Calculations on the Al-H pair (Al$_{Mg}$–H$_{i}$) in rock-salt MgO (q = 0, point group Cs) with PBEsol at r²SCAN's lattice yield a H–Mg separation averaged over 3 neighbours of the defect's hydrogen atom (78-site supercell, single-k-point sampling) of 1.754 angstrom and a minimum Al-O bond distance at the defect in the 78-site cell with one k-point of 1.802 angstrom.